DFT results

According to PBEsol on HSE06 geometries, the point defect Rh_Zr in baddeleyite (ZrO2) (charge +1, spin 1, about C1 symmetry, nucleus: O with 1 Rh at 1.82 Å and 2 Zr at 2.37 to 2.43 Å, 1.82 Å from the atom with the most spin) has a ¹⁷O isotropic hyperfine coupling constant of -8.46 MHz, a uniaxial hyperfine constant b of the oxygen-17 nucleus (A∥ = a + 2b) of -15.8 MHz, a ¹⁷O CQ of 2.32 MHz and a spin density integrated over the atom's Voronoi cell of 0.481 electrons.
According to PBEsol on HSE06 geometries, Zn_Al-v_Al in α-Al2O3 (charge -1, spin 3/2, about C1 symmetry, nucleus: O with 3 Al at 1.82 to 2.01 Å and 1 Zn at 2.13 Å, 5.6 Å from the atom with the most spin) (remark: the ground state is unsure) has a ¹⁷O isotropic hyperfine coupling constant of -6.21 MHz, a uniaxial hyperfine constant b of the oxygen-17 nucleus (A∥ = a + 2b) of -6.61 MHz, a ¹⁷O CQ of 2.24 MHz and a spin density integrated over the atom's Voronoi cell of 0.126 electrons.
At the HSE level, S on O's site next to Sr on Hf's site in monoclinic HfO2 (space group P21/c) (charge +1, spin 1/2, on the O site with 3 Hf at a mean 2.08 Å, about C1 symmetry, nucleus: O with 1 S at 2.03 Å and 3 Hf at 2.15 to 2.21 Å, 2.03 Å from the atom with the most spin) (remark: this charge is never the stable one) shows a ¹⁷O isotropic hyperfine coupling constant of -52.0 MHz, a uniaxial hyperfine constant b of the oxygen-17 nucleus (A∥ = a + 2b) of -36.7 MHz, a ¹⁷O CQ of -4.55 MHz, an asymmetry parameter η of 0.26, a spin density integrated over the atom's Voronoi cell of 0.219 electrons and a local s-channel spin population (PAW-sphere projection) of 0.007 electrons.
At the HSE level, Fe_Ga-Mg_Ga in monoclinic Ga2O3 (charge 0, spin 2, on the Ga site with 6 O at a mean 2.00 Å and the Ga site with 6 O at a mean 2.00 Å, about C1 symmetry, nucleus: O with 1 Fe at 1.79 Å, 1 Ga at 1.88 Å and 1 Mg at 2.13 Å, 1.79 Å from the atom with the most spin) shows a ¹⁷O isotropic hyperfine coupling constant of -7.83 MHz, a uniaxial hyperfine constant b of the oxygen-17 nucleus (A∥ = a + 2b) of 6.15 MHz, a ¹⁷O CQ of -6.80 MHz, an asymmetry parameter η of 0.44, a spin density integrated over the atom's Voronoi cell of 0.053 electrons and a local s-channel spin population (PAW-sphere projection) of 0.003 electrons.